Computed values

r²SCAN gives a Zn atom (bonded to 4 O; to 5 O without the defect; 2.24 Å from the defect) at an O vacancy (charge 0; the missing O was bonded to 1 Ga and 3 Zn; nearest metals Ga at 1.4 Å, Zn at 1.7 Å, Zn at 2.0 Å, Zn at 2.2 Å and In at 2.9 Å) in amorphous In-Ga-Zn-O (In:Ga:Zn = 1:1:2) (remark: not checked against measurements; a learned potential made the glass; with the core hole its sign may differ) an initial-state Zn 1s core-level shift (CLS) from the mean Zn binding energy in the defect-free film of 0.47 eV and a Zn 1s binding energy shift in the initial-state approximation, relative to the same atom without the defect of 0.49 eV.

r²SCAN gives a Zn atom (bonded to 4 O; 2.86 Å from the defect) at interstitial H (charge -1; as a hydroxyl; nearest metals Zn at 2.4 Å, Zn at 2.5 Å, Ga at 2.5 Å, Zn at 2.9 Å and Zn at 3.1 Å) in amorphous InGaZnO4 (cooled at 270 K/ps) (remark: not checked against measurements; a learned potential made the glass; metals trap two of the electrons, and in HSE06 such forms are almost never as stable as charge +1; without the cell's charged background, about 0.2 eV higher per unit of positive charge; with the core hole its sign may differ) an initial-state Zn 1s core-level shift (CLS) from the mean Zn binding energy in the defect-free film of 0.11 eV and a Zn 1s binding energy shift in the initial-state approximation, relative to the same atom without the defect of 0.18 eV.